Simulation summary

At the DFT (r2SCAN) level, Ca₂MgPtAl₃Ge₂ in Amm2, orthorhombic shows a Pt–Al nearest-neighbor distance of 2.62 Å, an Al–Ge nearest-neighbor distance of 2.64 Å, a Mg–Pt nearest-neighbor distance of 2.72 Å and a Ca–Ge nearest-neighbor distance of 2.97 Å. At the DFT (r2SCAN) level, Ni₃PtAl₄ in P4/mmm, tetragonal shows a Ni–Al nearest-neighbor distance of 2.49 Å and a Pt–Al nearest-neighbor distance of 2.65 Å.